Calculated properties

r2SCAN+rVV10 run on Fm-3m Au(110) on P4mm PbTiO3(100) finished: minimum distance across the interface d_min = 2.32 angstrom, interface dipole Δ = 1.53 eV